With PBEsol ΔSCF on r2SCAN+rVV10 geometries, we obtain for a C atom (in a molecule with no bond to the surface; bonded to 3 H and C; one of 2 alike) of intact adsorbed Ru(EtCp)2 on hydroxylated m-HfO2(-111) slab with 2.3 singly coordinated and 2.3 bridge-bonded OH groups per nm² of surface (at a coverage of 0.76/nm²) (remark: not checked against measurements) a core-level C 1s binding-energy shift (relative to C bonded to 3 H and C in gaseous Ru(EtCp)2) of -0.52 eV.
With r2SCAN+rVV10, we obtain for an N atom (in a molecule with no bond to the surface; bonded to 3 C; accepting an H bond from O; one of 2 alike) of intact adsorbed tetramethylethylenediamine on α-cristobalite SiO2(101) surface with 4.9 single silanol groups per nm² (at a coverage of 0.61/nm²) a smallest bonded N–C distance of 1.46 angstrom, a max. N-C bond distance of 1.47 angstrom, a H···A hydrogen-bond length (accepted from O) of 1.61 angstrom and a height above the topmost non-hydrogen atom of the adsorbate-free surface of 2.2 angstrom.